First-principles data

| compound | system | functional | remark | initial-state O 1s binding-energy shift (relative to its element's mean in the defect-free film) [eV] | initial-state O 1s binding-energy shift (relative to the same atom without the defect) [eV] |
|---|---|---|---|---|---|
| amorphous 4:2:3 indium-gallium-zinc oxide | O atom (bonded to 2 In, 1 Ga and 1 Zn; 3.04 Å from the defect) at an O vacancy holding one H (charge +1; as H on metal; the missing O was bonded to 3 In; nearest metals In at 2.0 Å, In at 2.5 Å, Zn at 2.8 Å, In at 2.9 Å and In at 3.3 Å) | r2SCAN | not checked against measurements; a learned potential made the glass; without the cell's charged background, about 0.2 eV higher per unit of positive charge; with the core hole its sign may differ | 0.28 | 0.00 |
| InGaZnO4 in the amorphous phase | O atom (bonded to 3 In and 1 Zn; 2.98 Å from the defect) at an O vacancy holding one H (charge -1; as H on metal; the missing O was bonded to 2 In and 2 Zn; nearest metals In at 2.0 Å, Zn at 2.0 Å, In at 2.5 Å, Zn at 2.8 Å and Ga at 3.6 Å) | r2SCAN | not checked against measurements; a learned potential made the glass; it may ionize in a larger cell; metals trap two of the electrons, and in HSE06 such forms are almost never as stable as charge +1; without the cell's charged background, about 0.2 eV higher per unit of positive charge; with the core hole its sign may differ | -0.12 | 0.36 |
| amorphous indium gallium oxide with an atomic In:Ga ratio of 1:5 | O atom (bonded to 3 Ga; 2.38 Å from the defect) at interstitial H (charge -1; as H on metal; nearest metals Ga at 1.5 Å, Ga at 2.8 Å, Ga at 3.1 Å, Ga at 3.3 Å and In at 3.4 Å) | r2SCAN | not checked against measurements; a learned potential made the glass; usually not the lowest form at this charge; without the cell's charged background, about 0.2 eV higher per unit of positive charge; with the core hole its sign may differ | 0.14 | -0.06 |
| amorphous In-Zn oxide (In:Zn = 1:1) | O atom (bonded to 2 In and 2 Zn; 3.11 Å from the defect) at an O vacancy holding one H (charge +1; as H on metal; the missing O was bonded to 3 In and 1 Zn; nearest metals Zn at 1.9 Å, In at 2.2 Å, In at 2.6 Å, In at 2.7 Å and Zn at 2.7 Å) | r2SCAN | not checked against measurements; a learned potential made the glass; without the cell's charged background, about 0.2 eV higher per unit of positive charge; with the core hole its sign may differ | 0.18 | 0.22 |
| amorphous 1:2:1 indium-gallium-zinc oxide | O atom (bonded to 2 Ga and 2 Zn; to 2 Ga and 1 Zn without the defect; 2.35 Å from the defect) at an O vacancy holding one H (charge -1; as H on metal; the missing O was bonded to 3 Ga; nearest metals Ga at 1.4 Å, Zn at 2.0 Å, Ga at 2.3 Å, Zn at 3.0 Å and Ga at 3.2 Å) | r2SCAN | not checked against measurements; a learned potential made the glass; metals trap two of the electrons, and in HSE06 such forms are almost never as stable as charge +1; without the cell's charged background, about 0.2 eV higher per unit of positive charge; with the core hole its sign may differ | -0.31 | -0.42 |
| amorphous In-Ga-Zn oxide (In:Ga:Zn = 2:1:3) | O atom (bonded to 1 In and 3 Zn; to 1 In, 1 Ga and 2 Zn without the defect; 3.84 Å from the defect) at an O vacancy (charge 0; the missing O was bonded to 1 In, 1 Ga and 2 Zn; nearest metals Zn at 1.7 Å, In at 1.7 Å, Ga at 2.0 Å, Zn at 2.4 Å and Zn at 3.5 Å) | r2SCAN | not checked against measurements; a learned potential made the glass; it may ionize in a larger cell; includes a lasting rearrangement of the glass; with the core hole its sign may differ | -0.02 | 0.51 |
| amorphous gallium zinc oxide with an atomic Ga:Zn ratio of 1:2 | O atom (bonded to 1 Ga and 2 Zn; to 1 Ga and 3 Zn without the defect; 2.96 Å from the defect) at an O vacancy holding one H (charge +1; as H on metal; the missing O was bonded to 4 Zn; nearest metals Zn at 1.8 Å, Zn at 2.0 Å, Zn at 2.5 Å, Zn at 3.0 Å and Ga at 3.0 Å) | r2SCAN | not checked against measurements; a learned potential made the glass; without the cell's charged background, about 0.2 eV higher per unit of positive charge; with the core hole its sign may differ | -0.52 | -0.53 |
| amorphous indium zinc oxide with an atomic In:Zn ratio of 1:3 | O atom (bonded to 1 In and 3 Zn; 3.59 Å from the defect) at interstitial H (charge -1; as a hydroxyl; nearest metals Zn at 2.4 Å, Zn at 2.4 Å, In at 2.5 Å, In at 2.6 Å and Zn at 3.4 Å) | r2SCAN | not checked against measurements; a learned potential made the glass; it may ionize in a larger cell; metals trap two of the electrons, and in HSE06 such forms are almost never as stable as charge +1; without the cell's charged background, about 0.2 eV higher per unit of positive charge; with the core hole its sign may differ | 0.13 | -0.08 |
| amorphous 1:3:2 indium-gallium-zinc oxide | O atom (bonded to 1 In, 1 Ga and 2 Zn; 2.93 Å from the defect) at an O vacancy holding one H (charge +1; as H on metal; the missing O was bonded to 1 In, 1 Ga and 1 Zn; nearest metals Zn at 1.7 Å, Ga at 2.0 Å, In at 2.6 Å, Ga at 3.1 Å and Ga at 3.2 Å) | r2SCAN | not checked against measurements; a learned potential made the glass; without the cell's charged background, about 0.2 eV higher per unit of positive charge; with the core hole its sign may differ | 0.45 | -0.01 |
| amorphous In-Ga oxide (In:Ga = 3:1) | O atom (bonded to 1 In and 2 Ga; 3.83 Å from the defect) at an O vacancy holding two H (charge +2; as one H on metal and a hydroxyl; the missing O was bonded to 3 In; nearest metals In at 1.8 Å, In at 2.2 Å, In at 2.3 Å, In at 3.7 Å and In at 3.7 Å) | r2SCAN | not checked against measurements; a learned potential made the glass; without the cell's charged background, about 0.2 eV higher per unit of positive charge; with the core hole its sign may differ | -0.09 | 0.11 |
| amorphous gallium zinc oxide with an atomic Ga:Zn ratio of 1:5 | O atom (bonded to 1 Ga and 3 Zn; 3.35 Å from the defect) at an O vacancy holding one H (charge +1; as H on metal; the missing O was bonded to 4 Zn; nearest metals Zn at 1.7 Å, Zn at 2.1 Å, Zn at 2.7 Å, Zn at 2.7 Å and Ga at 3.2 Å) | r2SCAN | not checked against measurements; a learned potential made the glass; without the cell's charged background, about 0.2 eV higher per unit of positive charge; with the core hole its sign may differ | -0.18 | -0.02 |
| amorphous 5:1:3 indium-gallium-zinc oxide | O atom (bonded to 3 In and 1 Zn; 2.75 Å from the defect) (the higher in shift of 2 such) at an O vacancy holding one H (charge -1; as H on metal; the missing O was bonded to 2 In, 1 Ga and 1 Zn; nearest metals In at 1.8 Å, In at 1.9 Å, In at 2.7 Å, In at 3.3 Å and Ga at 3.6 Å) | r2SCAN | not checked against measurements; a learned potential made the glass; it may ionize in a larger cell; metals trap two of the electrons, and in HSE06 such forms are almost never as stable as charge +1; without the cell's charged background, about 0.2 eV higher per unit of positive charge; with the core hole its sign may differ | 0.40 | -0.03 |
| amorphous Ga-Zn oxide (Ga:Zn = 1:1) | O atom (bonded to 1 Ga and 3 Zn; 2.89 Å from the defect) at an O vacancy (charge 0; the missing O was bonded to 3 Ga; nearest metals Ga at 1.5 Å, Ga at 1.7 Å, Ga at 2.7 Å, Zn at 3.1 Å and Zn at 3.2 Å) | r2SCAN | not checked against measurements; a learned potential made the glass; with the core hole its sign may differ | 0.43 | 0.04 |
| amorphous 2:1:1 indium-gallium-zinc oxide | O atom (bonded to 2 In and 1 Zn; to 2 In and 2 Zn without the defect; 3.06 Å from the defect) at interstitial H (charge -1; as a hydroxyl; nearest metals In at 2.5 Å, Zn at 2.6 Å, Ga at 2.6 Å, In at 2.6 Å and In at 3.0 Å) | r2SCAN | not checked against measurements; a learned potential made the glass; it may ionize in a larger cell; metals trap two of the electrons, and in HSE06 such forms are almost never as stable as charge +1; includes a lasting rearrangement of the glass; without the cell's charged background, about 0.2 eV higher per unit of positive charge; with the core hole its sign may differ | -0.28 | -0.50 |
| amorphous 1:1:2 indium-gallium-zinc oxide | O atom (bonded to 1 In and 3 Zn; 3.33 Å from the defect) at an O vacancy (charge 0; the missing O was bonded to 1 In, 1 Ga and 2 Zn; nearest metals Zn at 1.6 Å, Zn at 1.7 Å, In at 2.1 Å, Ga at 2.9 Å and Ga at 3.7 Å) | r2SCAN | not checked against measurements; a learned potential made the glass; includes a lasting rearrangement of the glass; with the core hole its sign may differ | 0.18 | -0.19 |
| amorphous indium gallium oxide with an atomic In:Ga ratio of 1:1 | O atom (bonded to 3 Ga; 3.23 Å from the defect) at an O vacancy holding one H (charge +1; as H on metal; the missing O was bonded to 2 In and 2 Ga; nearest metals In at 2.2 Å, Ga at 2.4 Å, Ga at 2.4 Å, In at 2.8 Å and Ga at 3.4 Å) | r2SCAN | not checked against measurements; a learned potential made the glass; without the cell's charged background, about 0.2 eV higher per unit of positive charge; with the core hole its sign may differ | 0.34 | -0.14 |